Calculated properties

Crystal  Symmetry  Case  Functional  Surface energy [J/m²]
CoO(OH)  Pnma  (102) surface, no spin  r²SCAN+rVV10  1.3